compound & space group & method & result \\
\hline
AgRuTeO6 & P-31c & r²SCAN & mean on site force constant (Ag) 57 N/m; mean on site force constant (Ru) 551 N/m; mean on site force constant (Te) 588 N/m; mean on site force constant (O) 213 N/m \\
CuMgCoF6 & C2/c & r²SCAN+U & mean on site force constant (Cu) 192 N/m; mean on site force constant (Mg) 198 N/m; mean on site force constant (Co) 225 N/m; mean on site force constant (F) 117 N/m \\
NiSnO3 & R3c & r²SCAN+U & mean on site force constant (Ni) 207 N/m; mean on site force constant (Sn) 401 N/m; mean on site force constant (O) 219 N/m \\
Ti5P3 & P63/mcm & r²SCAN & mean on site force constant (Ti) 172 N/m; mean on site force constant (P) 188 N/m \\
Heusler Co2TiAl & Fm-3m & r²SCAN & mean on site force constant (Co) 165 N/m; mean on site force constant (Ti) 209 N/m; mean on site force constant (Al) 173 N/m \\
Ba2BiInSe5 & Cmc2_1 & r²SCAN+rVV10 & mean on site force constant (Ba) 64 N/m; mean on site force constant (Bi) 97 N/m; mean on site force constant (In) 133 N/m; mean on site force constant (Se) 81 N/m \\
MnFe3Te4 & Cm & r²SCAN & mean on site force constant (Mn) 100 N/m; mean on site force constant (Fe) 98 N/m; mean on site force constant (Te) 108 N/m \\
Mg2V2O7 & C2/m & r²SCAN & mean on site force constant (Mg) 132 N/m; mean on site force constant (V) 729 N/m; mean on site force constant (O) 251 N/m \\
MgZnSe2 & Pmn21 & r²SCAN+rVV10 & mean on site force constant (Mg) 104 N/m; mean on site force constant (Zn) 97 N/m; mean on site force constant (Se) 127 N/m \\
Mg3P2 & P4_2/nmc & r²SCAN & mean on site force constant (Mg) 93 N/m; mean on site force constant (P) 134 N/m \\
Ba3P4O13 & P-1 & r²SCAN & mean on site force constant (Ba) 98 N/m; mean on site force constant (P) 1015 N/m; mean on site force constant (O) 352 N/m \\
Na3GaB4O9 & P2_1/m & r²SCAN & mean on site force constant (Na) 58 N/m; mean on site force constant (Ga) 393 N/m; mean on site force constant (B) 588 N/m; mean on site force constant (O) 382 N/m \\